Computed values

| compound | symmetry | case | method | remark | result |
|---|---|---|---|---|---|
| cesium scandium sulfide (CsScS2) | P6_3/mmc, hexagonal | - | GGA-PBEsol | - | average volume per atom 24.8 Å³/atom |
| BaLa4 | I4/mmm | (101) surface, 7.3 Å film | GGA-PBEsol | - | density of electronic states g(E) within roughly 0.2 eV on either side of the Fermi level 1.725 states/eV per atom |
| B2 MnPd | Pm-3m, cubic | Ir_Pd, 1 in 16 | LDA | - | density of electronic states g(E) within roughly 0.4 eV on either side of the Fermi level 0.674 states/eV per atom; total spin moment per cell 0.001 μB; highest spin moment of any atom 3.709 μB |
| HfTiNi2 | P21/m | (100) surface, 4.7 Å film | GGA-PBEsol | - | workfunction 3.90 eV |
| Mg3CdAsSe2I | P1, triclinic | - | HSE | - | average volume per atom 29.3 Å³/atom |
| MgAgSn intermetallic | F-43m, cubic | - | GGA-PBEsol | - | lowest zone-centre optic mode frequency (negative when imaginary) 140.5 cm⁻¹ |
| tungsten arsenide (W5As4) | - | (110) slab, about 14 Å thick, with Bi for the outermost As | r²SCAN | - | workfunction 3.96 eV |
| Pb4SnSe4Te | R-3m, rhombohedral | - | GGA-PBEsol | - | average volume per atom 28.9 Å³/atom |
| thorium zirconium titanium oxide (ThZrTiO6) | Cm, monoclinic | (010) surface plane, 3.9 Å film | GGA-PBEsol | - | E_surf 0.85 J/m^2 |
| orthorhombic CaTiO3 | Pnma, orthorhombic | Sc_Ti, 1 in 8 | r²SCAN+D3(BJ) | doubtful: the moment doesn't fit the electron count, so bands are partly filled on this k-mesh | total spin moment per cell 0.900 μB; highest spin moment of any atom 0.065 μB |
| Sc4TaPN4 | Immm, orthorhombic | - | GGA-PBEsol | - | density of electronic states g(E) within roughly 0.4 eV on either side of the Fermi level 0.213 states/eV per atom; mixing energy relative to Sc4TaN5 and Sc4TaP5 in the Immm structure 177.8 meV per atom |
| Tl2MnCl2Br4 | I4/mmm | - | SevenNet-0 (machine-learned potential) | - | formation enthalpy -0.91 eV/atom |
| MgSc4In3 intermetallic | Pmma, orthorhombic | In_Sc^{0} (site 2 of 2), 32-atom cell, from the pure elements | r²SCAN | - | defect formation energy 0.66 eV |
| Fe3PtNi12 | Pmmm | neutral Fe-on-Ni antisite (site 4 of 5), 32-atom cell, from the pure elements | PET-OMat-S (machine-learned potential) | - | defect formation energy -0.10 eV |
| calcium nickel zinc silicide (Ca2Ni3ZnSi4) | C222, orthorhombic | Pt_Ni (4-fold site), 1 in 9 | GGA-PBEsol | - | ΔE_sub -0.95 eV |
| AuAsTe | C2/m, monoclinic | (100) surface plane, 11.5 Å film | vdW-DF3-opt1 | doubtful: it includes the strain energy of another functional's geometry | E_surf 0.59 J/m^2 |
| barium strontium platinum germanide (BaSrPtGe) | R3m, rhombohedral | - | GGA-PBEsol | - | density of electronic states g(E) within roughly 0.4 eV on either side of the Fermi level 0.773 states/eV per atom |
| NbMo3C2N2 | P-6m2, hexagonal | V_Mo^{0} (next to 6 C), 32-atom cell | r²SCAN | - | mean radial shift ⟨Δr⟩ of the defect's first neighbours (negative if inward) 0.085 Å; maximum displacement of a host atom from its unrelaxed position 0.266 Å |
| LiBC4N4 | P-43m, cubic | Al_B, 1 in 4 | r²SCAN | - | a 5.596 Å; mean dopant-site bond length (CN = 4) 1.956 Å; relative change in mean atomic volume 5.945 % |
| Cs2TeCl4I2 | I4/mmm, tetragonal | (101) surface plane, 12.5 Å film | HISS+SOC | - | valence band maximum below the vacuum level 6.33 eV |
| La2ZnAg7 intermetallic | Amm2, orthorhombic | - | r²SCAN | - | density 8.162 g/cm³; average nearest-neighbor distance 2.732 Å; a 6.101 Å; b-axis length 6.891 Å; c-axis lattice parameter 10.63 Å; mean separation ⟨d⟩ between zinc and its 5 closest neighbors 2.598 Å |
| Mn2CoS2O4 | Cm, monoclinic | - | rVV10 | doubtful: the cell and its end members may not have kept one structure | mixing energy relative to Mn2CoO6 and Mn2CoS6 in the C2/m structure 18.36 meV per atom |
| Pt2PdNi3 intermetallic | P3m1, trigonal | - | HSE | - | density of electronic states g(E) within roughly 0.2 eV on either side of the Fermi level 0.314 states/eV per atom; spin polarisation near the Fermi level -18.19 %; highest spin moment of any atom 1.357 μB |
| Zr4Pd3PtIn8 intermetallic | I4/mmm, tetragonal | - | GGA-PBEsol | - | average volume per atom 19.2 Å³/atom |